HfMo2N3 in P6322 by PET-OMat-S (machine-learned potential) (remark: without LO-TO splitting) → maximum zone-center phonon frequency (no LO-TO splitting) 549 1/cm
MgTi5N6 in C2/m, no. 12 by SevenNet-0 (machine-learned potential) (remark: without LO-TO splitting) → maximum zone-center phonon frequency (no LO-TO splitting) 546 1/cm